Calculated properties

| crystal | space group | system | functional | result |
|---|---|---|---|---|
| bismuth disulfide | #12 | - | r²SCAN+rVV10 | stiffness matrix element C44 9.6 GPa; stiffness matrix element C55 26.4 GPa; stiffness matrix element C66 30.4 GPa; stiffness matrix element C15 3.6 GPa; stiffness matrix element C25 0.3 GPa; stiffness matrix element C35 4.9 GPa |
| Cs₂KCeBr₆ | #225 | - | r²SCAN+U | width of the fully spin-polarized energy window below the VBM 1.62 eV; E_CBM(opposite spin) − E_CBM 0.86 eV |
| Rb₃P₂Cl₉ | #164 | - | HSE | calculated minimum direct band gap 2.59 eV; calculated band-gap energy (incl. SOC) 2.53 eV |
| AgIn₅S₈ | #111 | - | r²SCAN+rVV10 | stiffness matrix element C11 51.3 GPa; stiffness matrix element C12 38.0 GPa; stiffness matrix element C13 25.3 GPa; stiffness matrix element C33 39.9 GPa; stiffness matrix element C44 18.9 GPa; stiffness matrix element C66 32.9 GPa |
| C₃H₈MnN₂O₆ | #33 | - | HSE | calculated energy band gap 5.04 eV |
| BaNi₂S₄ | #11 | - | HSE | calculated minimum direct band gap 2.16 eV; calculated band-gap energy (incl. SOC) 1.97 eV |
| MgRhIrZn | #216 | Mössbauer signal from 193Ir nuclei | r²SCAN | isomeric shift of iridium referred to Ir metal -0.62 mm/s; quadrupolar splitting for Ir 0.00 mm/s |
| NaBa₃Ir₂O₉ | #194 | - | r²SCAN | ΔE_hull 0.0 meV/atom; cohesive energy of the solid 5.10 eV per atom; ρ_calc 7.38 g cm⁻³; formation energy per atom including spin-orbit coupling -1.976 eV per atom |